Simulation summary

1. OsKCsO4 (space group I-4): BLYP volume per atom 27.5 Å³/atom